When a surface O atom (bonded to 2 Si, and to Hf of the adsorbate; 0.6 Å below the adsorbate-free surface's top heavy atom) beside intact adsorbed HfCp(NMe2)3 on dried a-SiO2 with strained, exposed Si atoms and 1.4 free OH groups per nm² (coverage 0.69 per nm²) is calculated with HSE06 ΔSCF on r²SCAN+rVV10 geometries (remark: its lab check passed, but had no case like this; one small patch, and a learned potential made the glass; the surface is metastable, as it has a lower form; partly dissociated, with a bond stretched by over 18%), the O 1s XPS binding energy referred to the vacuum level of the surface before adsorption and calibrated to a single measured peak is 537.02 eV and the O 1s BE shift from the substrate signal is -1.14 eV.